At the AM05 level, Zn3Sb2 (Pn-3m) (4.5 GPa) (remark: doubtful) shows a density of states within about 0.2 eV of the Fermi level of 0.256 states/eV per atom.